{"compound": "NiCu5", "space_group": "P2/m, No. 10", "method": "PBEsol+SOC", "D(E) averaged from about 0.2 eV below to about 0.2 eV above EF [states/eV per atom]": 0.435}
{"compound": "In2Ga4AlAsSb6", "space_group": "Cm, No. 8", "method": "r²SCAN", "mean Ga–neighbor distance (4 nearest neighbors) [angstrom]": 2.647, "mean In–neighbor distance (4 nearest neighbors) [angstrom]": 2.789}
{"compound": "BaWSe4", "space_group": "I41/amd, No. 141", "system": "-2% equibiaxial strain in (001)", "method": "GGA-PBEsol", "wavenumber of the lowest-lying optical phonon at the Brillouin zone centre (negative if imaginary) [cm-1]": -32.63}
{"compound": "Ca2Zn3CdSe2Te4", "space_group": "C2, No. 5", "method": "r²SCAN", "remark": "doubtful", "direction-averaged hole mass mh (harmonic mean) [m_0]": 1.066}
{"compound": "NiCu4", "space_group": "I4/m, No. 87", "method": "GGA-PBEsol", "average volume per atom [Å³ per atom]": 11.1}
{"compound": "Cu2In", "space_group": "I4/mmm, No. 139", "method": "SOGGA11", "D(E) averaged from about 0.2 eV below to about 0.2 eV above EF [states/eV per atom]": 0.261, "mean magnitude of the group velocity on the Fermi surface [10⁵ m/s]": 11.12}
{"compound": "ZnSb2S", "space_group": "R3m", "method": "r²SCAN+D3(BJ)", "average volume per atom [Å³ per atom]": 27.4}
{"compound": "Hf2AlC", "space_group": "R-3m, No. 166", "method": "GGA-PBEsol", "remark": "without LO-TO splitting", "highest optical phonon frequency at Γ [cm-1]": 613}